First-principles data

Crystal  Symmetry  System  Theory  Remark  Result
TlCdFBr2  P21/m, No. 11  (001)-plane biaxial strain: +0.5%  rVV10  -  elastic strain energy 0.121 meV atom⁻¹; mean in-plane stress σ∥ (positive = tensile) 0.158 GPa
LuInSe2  Cm, No. 8  -  DFT (PBEsol)  doubtful: it relaxed to a cell whose proportions differ from the given one's by over 8%  theoretical smallest valence-to-conduction band gap at the same k-point 1.461 eV
CdZn4Se4Te  Imm2  at 0.5 GPa  DFT (PBEsol)  -  volume per atom 24 Å3/atom
BaHBrCl  Pm  +1% biaxial strain in the (001) plane  HSE06+BSE  -  refractive index at 589 nm including excitonic effects 1.937
CsRbSr2As2  P4mm, No. 99  -  PET-MAD-S 1.6 (machine-learned potential)  without LO-TO splitting  ω_max(Γ) 157 cm⁻¹
LaAu3B  Pm-3m  -  HSE06 hybrid DFT  without LO-TO splitting  ω_max(Γ) 266 cm⁻¹
monoclinic BaBiO3  C2/m  -1% biaxial strain in the (001) plane  HSE06 hybrid DFT  -  theoretical Eg 0.7 eV
Mg2ZrCu  I4/mmm, No. 139  -  BLYP  -  E_f -0.1 eV/atom
V6InSb  Pm-3  -  HSE06 hybrid DFT  -  theoretical Eg 0.0 eV
zinc-blende BeTe  -  -  DFT (PBEsol)  -  volume per atom 22 Å3/atom
ScZrN2  P4/mmm, No. 123  ε_[110] = -1.5%, uniaxial  HISS  without LO-TO splitting  ω_max(Γ) 575 cm⁻¹
ZrGaAl2  I4/mmm  -  r2SCAN meta-GGA  -  E_f -0.5 eV/atom
YPt5As  P4/mmm, No. 123  -  DFT (PBEsol)  -  bulk modulus 200 GPa
Na2MnSnSTe3  Cm, No. 8  -  DFT (PBEsol)  -  average distance from the Mn site to its first coordination shell 2.294 Å
ordered AlP0.75As0.25  I-42m, No. 121  +2.4% [001] uniaxial strain, lateral dimensions fixed  HSE06 hybrid DFT  -  theoretical smallest valence-to-conduction band gap at the same k-point 2.310 eV
Heusler TiFe2Sn  Fm-3m  -  SCAN  -  theoretical Eg 0.5 eV